1. BaLiNiF6 in C2: DFT-PBEsol average nearest-neighbor distance at the 4-coordinate Li site 2.009 Å
2. K2AuLiTe2 in C2/m: DFT-PBEsol average nearest-neighbor distance at the 4-coordinate Li site 2.615 Å
3. Li2HgGeTe2S2 in C2: DFT-PBEsol average nearest-neighbor distance at the 4-coordinate Li site 2.605 Å